DFT results

Ru on Zr's site in monoclinic ZrO2 (space group P21/c) (net spin 1 μB at charge -3 and 0 μB at charge -4, in a metastable form at charge -3) was studied in DFT-HSE06 (remark: one charge is never the lowest (negative U); a lower electronic state was found; the host also self-traps holes; such energies were too low in their lab check), where its vertical PL energy, valence band hole captured by the defect at q = -4 equals 2.99 eV. Sn on Ga's site next to a vacancy of O in InGaZnO4 (space group P2/m) (with its cations ordered, on the O site with 2 Ga + 2 Zn neighbours at a mean 1.99 Å, net spin 0 μB at charge +3 and 1 μB at charge +2, in a metastable form at charge +3) was studied in DD-r2SCAN (remark: one charge is never the lowest (negative U); the pair isn't bound at some charges; such values missed their lab check), where its photon energy of vertical emission on electron capture at charge +3, if radiative equals 1.04 eV, its E_abs for electron photoemission to the conduction band from q = +2 (vertical) equals 3.95 eV, its vertical PL energy, valence band hole captured by the defect at q = +2 equals 0.13 eV and its vertical photoionization energy for hole emission from charge state +3 equals 3.05 eV.